DFT results

r²SCAN+rVV10 gives the etch step (*O)2(*S)SiF + CH3F(g) → (*O)2SiF2 + *S(CH3) (CH3F breaking the Si-S back bond; S in place of one of the site's O neighbours) on α-cristobalite SiO2(101) at a single-silanol coverage of 4.9 groups/nm² (1.63 nm² surface cell) (remark: this method missed its lab check on barriers) an energy barrier from the adsorbed reactants to the transition state of 1.79 eV and a relative TS energy (separated reactants = 0) of 1.37 eV.

r²SCAN+rVV10 predicts that Ce-doped tetragonal HfO2 (P42/nmc) with 9.38% of the cation sites substituted (σ = 0, single SQS configuration, Hf29Ce3O64) (remark: not checked against measurements) has a mean electronic dielectric constant of 5.00.

transition-state theory on optB88-vdW//r²SCAN+rVV10 predicts that the reaction HfCp(NMe2)3 → Hf(C5H5)(NMe2)2* + NMe2* (HfCp(NMe2)3 = (cyclopentadienyl)tris(dimethylamido)hafnium) at a full inhibitor layer of isopropanol (bound by iPrOH → C3H7O* + ½ H2; 4.0 per nm²), less one molecule per cell, on bare W(110) surface (1.48 nm² supercell, gas pressure 10 Pa) (remark: not checked against measurements; an unconfirmed saddle; the inhibitors move aside, over an unknown barrier; with estimated vibrations) has a log10 of the rate constant from the adsorbed state in s⁻¹ at 250 °C of -16.6.

HSE06 hybrid DFT gives Heusler InNi2Mg (remark: not checked against measurements; this method has a lower state, which isn't used) an areal ballistic conductance for transport normal to the (001) plane of 0.961 ×10¹⁵ S/m², an areal ballistic conductance for transport normal to the (110) plane of 0.979 ×10¹⁵ S/m², an areal ballistic conductance for transport normal to the (111) plane of 1.02 ×10¹⁵ S/m² and an average Sharvin conductance per unit area over all plane orientations of 0.987 ×10¹⁵ S/m².

LAK + defect scattering theory predicts that substitutional Zn (Zn_Cu) in Cu (copper) (space group Fm-3m) has a Δρ_0/c in the dilute limit of 0.279 μΩ cm per at.%.

r2SCAN meta-GGA predicts that Si at the La position (Si_La) in hexagonal lanthanum oxide (space group P-3m1) has a shortest Si–O separation, defect charge +1 of 1.64 angstrom, an off-center displacement of Si (charge state +1) of 0.88 angstrom, a shortest Si–O separation, defect charge -1 of 1.73 angstrom and an off-center displacement of Si (charge state -1) of 0.91 angstrom.

scalar-relativistic r²SCAN predicts that a single gas-phase pair of neutral B and Co atoms (spin treatment: unrestricted, state: lowest found) has a spin-squared expectation value ⟨S²⟩ at 0.8 Å of 0.00, a spin-squared expectation value ⟨S²⟩ at 0.9 Å of 0.00, a spin-squared expectation value ⟨S²⟩ at 1 Å of 0.00, a spin-squared expectation value ⟨S²⟩ at 1.1 Å of 0.00, a spin-squared expectation value ⟨S²⟩ at 1.2 Å of 0.00 and a spin-squared expectation value ⟨S²⟩ at 1.3 Å of 2.03.

r²SCAN+rVV10//rev-vdW-DF2 gives PH/β-Mo2N(001) (mixed Mo/N termination) (remark: the same calculation in rev-vdW-DF2 missed its lab check; the program warned about an electronic state) a formation energy w.r.t. PH3(g) + H2(g) of -2.53 eV.

LC-ωPBE-D3(BJ)/SMD//B3LYP-D4 with no outer waters predicts that the aqueous half-reaction [MoCl(OH)3(H2O)2] + H⁺ + e⁻ ⇌ [MoCl(OH)2(H2O)3] (remark: the same calculation in ωB97M-V/SMD missed its lab check; the method's mean absolute error on like measurements is 0.44 V) has an E⁰ vs. standard hydrogen electrode of -0.22 V.

ωB97M-V//ωB97X-D3(BJ) gives gaseous TaCl3(NMe2)⁻ (singlet, anion of: trichloro(dimethylamido)tantalum) (remark: a ground state's spin is unsure; spin-contaminated) a ΔE(singlet → triplet) excluding zero-point energy of 0.04 eV.

HSE06-D3(BJ)//r²SCAN+rVV10 predicts that the reaction O-H* + O-Hf(NEtMe)3* → (O)2Hf(NEtMe)2* + HNEtMe (later ligand exchange; following O-H* + Hf(NEtMe)4 → O-Hf(NEtMe)3* + HNEtMe; the grafted Hf is bonded to two O of the surface) on hydroxylated (-111) surface of monoclinic ZrO2, bearing 4.5 bridging OH groups per square nanometre (1.33 nm² surface cell) (remark: r2SCAN+rVV10 missed its lab check on barriers) has a barrier height of 1.22 eV and a reverse activation energy from the adsorbed products of 0.28 eV.

harmonic transition-state theory on rev-vdW-DF2 predicts that the reaction CNH2* → NH2* + C* on Si-terminated TiSi(210) (axes b < c < a) (remark: this method missed its lab check on barriers; the surface itself rearranges) has a log10 of the reverse rate coefficient in s⁻¹ per surface site at 300 °C, for unit coverages of the reacting species of 0.4.

ωB97M(2)//PBE0-D3(BJ) gives the gas-phase reaction CH2I2 → CH2I + I a bond dissociation enthalpy at 298 K of 214.5 kJ/mol.

LAK predicts that orthorhombic AlPdY (crystal structure from r2SCAN, cell edges b, a, c in order of increasing length) has a (ρ₀λ)_a, constant mean free path of 18.7 ×10⁻¹⁶ Ω m², a (ρ₀λ)_b, constant mean free path of 16.8 ×10⁻¹⁶ Ω m², a c-axis ρ₀λ figure of merit in the constant-mean-free-path approximation of 25.9 ×10⁻¹⁶ Ω m² and a product of bulk resistivity and electron mean free path ρ_0λ (constant λ, conductivity averaged over directions) of 19.8 ×10⁻¹⁶ Ω m².

HSE06-D3(BJ)//r²SCAN+rVV10 predicts that the reaction In(CH3)3(g) → In(CH3)2* + CH3* (dissociative adsorption) at two atoms of one trimer (bare As and bare As) on clean GaAs(111)B-2×2 (1.66 nm² cell) (remark: r2SCAN+rVV10 missed its lab check on barriers) has an activation barrier from the adsorbed state of 1.26 eV, a saddle-point energy relative to the separated reactants of 0.50 eV and a maximum uphill energy along the reaction pathway, from any state to any later one of 1.26 eV.

GGA-PBEsol gives polar orthorhombic (Pca21) HfO2 with Sn on 6.25% of the cation sites ((111) film at +2% biaxial strain, one quasi-random Hf30Sn2O64 cell, single domain, axis 1 the long one and 3 along the polarization as counted from fluorite) (remark: not checked against measurements) an elastic constant C11 of 251 GPa, an elastic constant C22 of 365 GPa, an elastic constant C33 of 361 GPa, an elastic constant C23 of 106 GPa, an elastic constant C13 of 57 GPa and an elastic constant C12 of 88 GPa.